InGaAl₂N₄ (space group No. 82), 2.5 GPa by PBEsol (remark: without LO-TO splitting) -> highest phonon wavenumber at q = 0 (without LO–TO splitting) 718 cm⁻¹
tetragonal Rb$_2$BrI (space group P4/mmm, #123) by PBEsol (remark: without LO-TO splitting) -> highest phonon wavenumber at q = 0 (without LO–TO splitting) 95 cm⁻¹
VAl (space group P-6m2), +4.5% biaxial strain in the (0001) plane, other dimensions held by PET-OMat-S (machine-learned potential) (remark: without LO-TO splitting) -> highest phonon wavenumber at q = 0 (without LO–TO splitting) 344 cm⁻¹
tetragonal Al$_2$InN$_3$ (space group I4/mmm, #139) by PET-OMat-S (machine-learned potential) (remark: without LO-TO splitting) -> highest phonon wavenumber at q = 0 (without LO–TO splitting) 709 cm⁻¹
antifluorite K2O (space group Fm-3m), -0.8% uniaxial strain along [111] by PBEsol (remark: without LO-TO splitting) -> highest phonon wavenumber at q = 0 (without LO–TO splitting) 213 cm⁻¹
MgZn3S3Te (space group P3m1) by MACE-MPA-0 (machine-learned potential) (remark: without LO-TO splitting) -> highest phonon wavenumber at q = 0 (without LO–TO splitting) 333 cm⁻¹
trigonal Sc$_2$InN$_3$ (space group P$\bar{3}$m1, #164), (0001) plane strained biaxially by -2.4% by PET-MAD-S 1.6 (machine-learned potential) (remark: without LO-TO splitting) -> highest phonon wavenumber at q = 0 (without LO–TO splitting) 683 cm⁻¹
tetragonal CoPdSi$_2$ (space group P4/mmm, #123) by PET-OMat-S (machine-learned potential) (remark: without LO-TO splitting) -> highest phonon wavenumber at q = 0 (without LO–TO splitting) 378 cm⁻¹
Ti2Nb (space group P-3m1) by PET-OMat-S (machine-learned potential) (remark: without LO-TO splitting) -> highest phonon wavenumber at q = 0 (without LO–TO splitting) 224 cm⁻¹
tetragonal trisodium phosphate (Na$_3$PO$_4$) (space group I$\bar{4}$2m, #121) by PBE (remark: without LO-TO splitting) -> highest phonon wavenumber at q = 0 (without LO–TO splitting) 956 cm⁻¹
NbSSe, 2D slab, fixed MoSSe cell by MACE-MPA-0 (machine-learned potential) (remark: without LO-TO splitting) -> highest phonon wavenumber at q = 0 (without LO–TO splitting) 364 cm⁻¹
tetragonal AlVSe$_4$ (space group I$\bar{4}$, #82) by PBEsol (remark: without LO-TO splitting) -> highest phonon wavenumber at q = 0 (without LO–TO splitting) 377 cm⁻¹
trigonal Al$_6$PAs$_2$Sb$_3$ (space group P3m1, #156), (0001) plane strained biaxially by +2.25% by PBEsol (remark: without LO-TO splitting) -> highest phonon wavenumber at q = 0 (without LO–TO splitting) 415 cm⁻¹
orthorhombic PtSi (space group Pnma), +2% biaxial strain in the (001) plane, other dimensions held by PET-OMAD-S (machine-learned potential) (remark: without LO-TO splitting) -> highest phonon wavenumber at q = 0 (without LO–TO splitting) 398 cm⁻¹
HgMnTe2 (space group P-3m1) by PET-OMat-S (machine-learned potential) (remark: without LO-TO splitting) -> highest phonon wavenumber at q = 0 (without LO–TO splitting) 246 cm⁻¹
tetragonal Zn$_2$SeTe (space group P$\bar{4}$m2, #115) by Stillinger-Weber (force field) (remark: without LO-TO splitting) -> highest phonon wavenumber at q = 0 (without LO–TO splitting) 314 cm⁻¹
cubic Mo$_3$Ag (space group Pm$\bar{3}$n, #223) by EAM (force field) (remark: without LO-TO splitting) -> highest phonon wavenumber at q = 0 (without LO–TO splitting) 323 cm⁻¹
tetragonal WSiGe$_2$ (space group P$\bar{4}$m2, #115) by PBEsol (remark: without LO-TO splitting) -> highest phonon wavenumber at q = 0 (without LO–TO splitting) 321 cm⁻¹
CaF2-type nickel disilicide, under 4 GPa by GFN1-xTB (tight binding) (remark: without LO-TO splitting) -> highest phonon wavenumber at q = 0 (without LO–TO splitting) 218 cm⁻¹
rhombohedral ScBiSe$_2$Te (space group R3m, #160) by optB88-vdW (remark: without LO-TO splitting) -> highest phonon wavenumber at q = 0 (without LO–TO splitting) 238 cm⁻¹
trigonal Ga$_3$AlP$_4$ (space group P3m1, #156), fixed Ga$_3$AlAs$_4$ cell by MACE-MPA-0 (machine-learned potential) (remark: without LO-TO splitting) -> highest phonon wavenumber at q = 0 (without LO–TO splitting) 367 cm⁻¹
NaSb (space group P4/mmm) by PET-OMat-S (machine-learned potential) (remark: without LO-TO splitting) -> highest phonon wavenumber at q = 0 (without LO–TO splitting) 172 cm⁻¹
orthorhombic SrHfPt$_2$ (space group Amm2, #38) by PET-OMAD-S (machine-learned potential) (remark: without LO-TO splitting) -> highest phonon wavenumber at q = 0 (without LO–TO splitting) 177 cm⁻¹
monoclinic MgAu$_2$SnSe$_4$ (space group C2/m, #12) by PET-OMAD-S (machine-learned potential) (remark: without LO-TO splitting) -> highest phonon wavenumber at q = 0 (without LO–TO splitting) 250 cm⁻¹